compound & case & theory & remark & energy of reactive adsorption from the gas phase, negative for exothermic adsorption [eV] \\
\hline
WCl5 adsorbed on bare AlN(10-10) & coverage 1.08 per nm², reacted: split into WCl4 (on Al and N) and Cl (on Al), 1 W-Cl bond opened & RPBE-D3//r2SCAN+rVV10 & not checked against measurements; other products may be lower & -6.10 \\
RuO$_{4}$ on Ge(100)-(2×1) with each dimer atom capped by a single H & coverage 0.78 per nm², reacted: split into GeRuO3H (with GeH from the surface, on Ge) and O (on Ge), 1 Ru-O bond opened & RPBE-D3//r2SCAN+rVV10 & not checked against measurements; other products may be lower & -2.92 \\
Zr(NMe2)4 adsorbed on α-cristobalite SiO2(101) with 4.9 F per nm² & coverage 0.61 per nm², reacted: split into ZrC6H18N3F (with F from the surface, on O and Si) and C2H6N (on Si), 1 Zr-N bond opened & ωB97M-V//r2SCAN+rVV10 & not checked against measurements; other products may be lower & -1.47 \\
HBr adsorbed on GaN(0001), with three F for every four top Ga atoms & coverage 0.95 per nm², reacted: split into Br (on Ga) and H (on F), 1 Br-H bond opened & rev-vdW-DF2//r2SCAN+rVV10 & not checked against measurements; the slab has an unscreened polarization field & -1.63 \\
HNMe2 adsorbed on chlorinated α-Al2O3(0001), with 5.1 terminal Cl and 5.1 bridging OH per nm² & coverage 0.73 per nm², reacted: C2H8N (with H from the surface, unbound) & HSE06-D3//r2SCAN+rVV10 & not checked against measurements; other products may be lower & -2.10 \\
SiH2(NHtBu)2 adsorbed on bare β-Si3N4(0001) & coverage 0.67 per nm², reacted: split into SiC8H19N2 (on N and Si), H (on Si) and 2 × H (on N), 1 Si-H and 2 N-H bonds opened & rev-vdW-DF2//r2SCAN+rVV10 & not checked against measurements; the surface is metastable, as it has a lower form; other products may be lower & -6.42 \\
InMe3 adsorbed on bare amorphous HfO2 & coverage 0.84 per nm², reacted: split into InC2H6 (on O) and CH3 (on Hf), 1 In-C bond opened & rev-vdW-DF2//r2SCAN+rVV10 & not checked against measurements; one small patch, and a learned potential made the glass; other products may be lower & -1.81 \\
atomic N adsorbed on hydroxylated monoclinic ZrO2(-111), with 2.3 terminal OH, 2.3 bridging OH and 2.3 H2O per nm² & coverage 0.75 per nm², reacted: NOH2 (with H2O from the surface, on Zr) & RPBE-D3//r2SCAN+rVV10 & not checked against measurements; other products may be lower & -2.15 \\